Simulation summary

formula	symmetry	system	method	IP [eV]
(112̄0)-oriented Zn₅SeTe₄ surface	#160	thickness t = 8.5 Å	r2SCAN meta-GGA	5.5